DFT results

| formula | space group | system | method | result |
|---|---|---|---|---|
| Y$_{5}$Ge$_{6}$ | No. 65 | Ga substitutional on Ge (Ga$_{\mathrm{Ge}}$) (9-fold site), 16.7% Ga doping | HISS | DOS near E$_{F}$ (about ±0.4 eV) 0.385 states/eV per atom |
| cerium disilicide (CeSi$_{2}$) | No. 141 | (1 1 0) slab, slab thickness = 7.1 Å | hybrid DFT (HSE06) | DOS near E$_{F}$ (about ±0.2 eV) 0.717 states/eV per atom |
| trititanium aluminide (Ti$_{3}$Al) | No. 194 | Sc substitutional on Ti (Sc$_{\mathrm{Ti}}$), on 1 of 18 sublattice sites | rVV10 | calculated E$_{LUMO}$ − E$_{HOMO}$ 0.000 eV |
| chalcopyrite cadmium silicon diarsenide | - | Mn substitutional on Si (Mn$_{\mathrm{Si}}$), 10% Mn doping | PBEsol+DMFT | long-time d-shell moment in the paramagnet (maximum over sites) 3.955 μB; largest instantaneous d-electron local moment 4.113 μB |